Computed values

Within HISS, Si on C's site near the interface of nitrided SiO2 on the polar faces of 4H-SiC (3.1 Å into the 4H-SiC from interface 2, the C face, (000-1), of 4H-SiC against nitrided SiO2, at a site bonded to 4 Si) (remark: one site in one model; a metastable level in HSE06; the same calculation in HSE06 missed its lab check) is found to have an ε(0/-1) − E_VBM, 4H-SiC of 3.55 eV and an ε(-1/-2) − E_VBM, 4H-SiC of 2.79 eV.